First-principles data

| Crystal | Case | Theory | Remark | Segregation energy relative to a substitutional site in bulk Ru (negative = favorable segregation) [eV] |
|---|---|---|---|---|
| W at the symmetric [1-210] tilt grain boundary with (10-13) boundary plane in hcp Ru | solute swapped for a Ru atom 2.6 Å from the plane of the boundary, one per 0.67 nm² of boundary area | r²SCAN | this method missed its lab check | 0.01 |